compound, space group, functional, remark, result
HfGeVO6, P4_2nm, HSE06, -, size of the largest magnetic moment inside any vanadium atomic sphere 0.81 μ_B
VAsO2, C2/m, HSE06, -, size of the largest magnetic moment inside any vanadium atomic sphere 1.52 μ_B
MnH10As4O16, P-1, HSE06, -, size of the largest magnetic moment inside any manganese atomic sphere 4.25 μ_B
FeRb2GeF6, Immm, HSE06, -, size of the largest magnetic moment inside any iron atomic sphere 3.48 μ_B
SnFeLaSrO6, Pc, HSE06, -, size of the largest magnetic moment inside any iron atomic sphere 4.05 μ_B
ReO2, Pbcn, HSE06, -, size of the largest magnetic moment inside any rhenium atomic sphere 0.50 μ_B
A-site-ordered perovskite Fe4Cu3HoO12, Im-3, HSE06, 4f moments left out, size of the largest magnetic moment inside any iron atomic sphere 3.97 μ_B
CaLaCuFeO6, Pc, HSE06, -, size of the largest magnetic moment inside any iron atomic sphere 3.31 μ_B; size of the largest magnetic moment inside any copper atomic sphere 0.93 μ_B
Na2HgMnBr6, R3, HSE06, -, size of the largest magnetic moment inside any manganese atomic sphere 4.54 μ_B
VY3Li4O8, C2, HSE06, -, size of the largest magnetic moment inside any vanadium atomic sphere 1.57 μ_B
CoSiF6, R-3, HSE06, -, size of the largest magnetic moment inside any cobalt atomic sphere 2.68 μ_B
CrTl2KBr6, R-3, HSE06, -, size of the largest magnetic moment inside any chromium atomic sphere 2.91 μ_B